an intermediate in the gas-phase ligand-exchange reaction TiH₃Cl + BH₃ → TiH₄ + BH₂Cl (total spin 0, having both the existing and the new bonds) was studied in PBE0-D3(BJ)//ωB97X-D3(BJ) (remark: not checked against measurements), where its enthalpy at 298 K relative to the separated reactants equals -99.1 kJ/mol.
the reactant complex of the gas-phase ligand exchange Sc(MeCp)3 + AlCl3 → Sc(MeCp)2Cl + Al(MeCp)Cl2 (singlet spin state) was studied in ωB97M-V//ωB97X-D3(BJ) (remark: not checked against measurements), where its enthalpy at 298 K relative to the separated reactants equals -123.3 kJ/mol.
the reactant complex of the gas-phase abstraction Cu(Me-amd) + NH2 → Cu(CH3NC(CH2)NCH3) + NH3 (doublet; Me-amd: N,N'-dimethylacetamidinate) was studied in PBE0-D3(BJ)//ωB97X-D3(BJ) (remark: not checked against measurements), where its enthalpy at 298 K relative to the separated reactants equals -242.7 kJ/mol.
Within ωB97M-V//ωB97X-D3(BJ), the reactant complex of the gas-phase ligand exchange Ta(C2H5)F4 + Zn(C2H5)2 → Ta(C2H5)2F3 + Zn(C2H5)F (singlet) (remark: not checked against measurements) is found to have an enthalpy at 298 K relative to the separated reactants of -32.3 kJ/mol.